DFT results

Q: What does ωB97X-D3(BJ) give for the saddle point of the gas-phase AlH(CH3)2 + CH3CH(CH3)OH → Al(CH3CH(CH3)O)(CH3)2 + H2 protolysis step (on the singlet potential energy surface)?
A: The Al-H distance (breaking bond) is 1.81 Å, the Al-H Mayer bond order (breaking bond) is 0.51, the H-O distance (breaking bond) is 1.23 Å, the H-O Mayer bond order (breaking bond) is 0.38, the Al-O distance (forming bond) is 1.87 Å and the Al-O Mayer bond order (forming bond) is 0.66.